At the r2SCAN level, Ti2N2O (Cmc21) ((100) plane strained biaxially by -3%) shows a mean atomic volume of 15.8 Å³ per atom.